Computed values

* C₁₈H₁₄BrNO₂ in P-1: r²SCAN+rVV10 shifted to the HSE06 gap refractive index at 589 nm (at 27° from a) 1.56, refractive index at 589 nm (at 48° from c) 2.08, refractive index at 589 nm (at 42° from c) 2.50
* C₁₈H₄CuF₁₀N₂O₄ in P-1: r²SCAN+rVV10 shifted to the HSE06 gap refractive index at 589 nm (at 43° from a) 1.54, refractive index at 589 nm (at 41° from b) 1.81, refractive index at 589 nm (at 33° from c) 1.83
* C₁₂H₁₂Br₂CuN₂ in C2/c: r²SCAN+rVV10 shifted to the HSE06 gap refractive index at 589 nm (at 25° from c) 1.64, refractive index at 589 nm (along b) 1.97, refractive index at 589 nm (at 43° from a) 2.06
* BiAsSe₃ in P2₁/m: r²SCAN shifted to the HSE06 gap + spin-orbit coupling refractive index at 589 nm (perpendicular to the bc plane) 4.32, refractive index at 589 nm (along b) 5.14, refractive index at 589 nm (along c) 5.63
* Hf₁₅SiO₃₂ in P1: r²SCAN shifted to the HSE06 gap refractive index at 589 nm (at 39° from b) 2.04, refractive index at 589 nm (at 42° from a) 2.09, refractive index at 589 nm (nearly perpendicular to the ab plane) 2.10
* RbCa₂NpBr₈ in P2/m: r²SCAN+rVV10 shifted to the HSE06 gap refractive index at 589 nm (at 19° from c) 1.73, refractive index at 589 nm (along b) 1.75, refractive index at 589 nm (at 19° from a) 1.77
* C₁₄H₁₄AgN₅O₃ in P2/c: r²SCAN+rVV10 shifted to the HSE06 gap refractive index at 589 nm (along b) 1.80, refractive index at 589 nm (along c) 1.85, refractive index at 589 nm (perpendicular to the bc plane) 2.12
* NaLiTl2F8 in P2/m: r²SCAN shifted to the HSE06 gap refractive index at 589 nm (at 16° from a) 1.63, refractive index at 589 nm (along b) 1.65, refractive index at 589 nm (at 11° from c) 1.66
* CaScIO₆ in P-31c: r²SCAN shifted to the HSE06 gap refractive index at 589 nm (across c) 1.89, refractive index at 589 nm (along c) 1.79
* RbNaSe in P4/nmm: r²SCAN+rVV10 shifted to the HSE06 gap refractive index at 589 nm (across c) 2.01, refractive index at 589 nm (along c) 2.04
* silver antimony selenide (AgSbSe₂) in C2/c: r²SCAN+rVV10 shifted to the HSE06 gap refractive index at 589 nm (at 6° from a) 4.33, refractive index at 589 nm (along b) 4.68, refractive index at 589 nm (nearly perpendicular to the ab plane) 5.51
* C18H16FNO2 in P21: r²SCAN+rVV10 shifted to the HSE06 gap refractive index at 589 nm (at 19° from c) 1.60, refractive index at 589 nm (along b) 1.86, refractive index at 589 nm (at 35° from a) 2.08
* CsSnI3 in P4/mbm: r²SCAN+rVV10 shifted to the HSE06 gap refractive index at 589 nm (across c) 3.07, refractive index at 589 nm (along c) 3.09
* C₈H₅ClN₄ in P-1: r²SCAN+rVV10 shifted to the HSE06 gap refractive index at 589 nm (at 29° from a) 1.53, refractive index at 589 nm (at 35° from b) 1.92, refractive index at 589 nm (at 15° from c) 2.19
* PbYCuS3 in Pnma: r²SCAN shifted to the HSE06 gap refractive index at 589 nm (along a) 3.08, refractive index at 589 nm (along b) 3.17, refractive index at 589 nm (along c) 3.07
* C₂₀H₁₂N₂O₈ in P-1: r²SCAN+rVV10 shifted to the HSE06 gap refractive index at 589 nm (at 27° from a) 1.53, refractive index at 589 nm (at 32° from b) 2.12, refractive index at 589 nm (at 24° from c) 2.49
* Rb₂Li₄BiSb in Pmm2: r²SCAN+rVV10 shifted to the HSE06 gap refractive index at 589 nm (along a) 2.98, refractive index at 589 nm (along b) 3.07, refractive index at 589 nm (along c) 3.35
* AgCoS₂ in P6₃/mmc: r²SCAN shifted to the HSE06 gap refractive index at 589 nm (across c) 3.72, refractive index at 589 nm (along c) 3.82
* BaMnGeS4 in Fdd2: r²SCAN+rVV10 shifted to the HSE06 gap refractive index at 589 nm (along a) 2.28, refractive index at 589 nm (along b) 2.20, refractive index at 589 nm (along c) 2.33
* δ-erbium(III) sulfide in P2₁/m: r²SCAN shifted to the HSE06 gap refractive index at 589 nm (along c) 2.56, refractive index at 589 nm (along b) 2.58, refractive index at 589 nm (perpendicular to the bc plane) 2.60
* Zn2ScAsO6 in C2/c: r²SCAN shifted to the HSE06 gap refractive index at 589 nm (nearly perpendicular to the bc plane) 1.92, refractive index at 589 nm (along b) 2.00, refractive index at 589 nm (at 3° from c) 2.00
* Cs₈ZrMo₆O₂₄ in C2/m: r²SCAN shifted to the HSE06 gap refractive index at 589 nm (at 52° from a) 1.85, refractive index at 589 nm (along b) 1.85, refractive index at 589 nm (at 34° from c) 1.87
* gallium antimonide (GaSb) in P4₂/mnm: r²SCAN+rVV10 shifted to the HSE06 gap refractive index at 589 nm (across c) 4.30, refractive index at 589 nm (along c) 4.03; vs measured: GaSb (F-43m): refractive index = 4 (at 1700 nm), refractive index = 3.8 (at 10600 nm, 298 K)
* GdAuSe2 in P-421m: r²SCAN shifted to the HSE06 gap refractive index at 589 nm (across c) 3.60, refractive index at 589 nm (along c) 3.47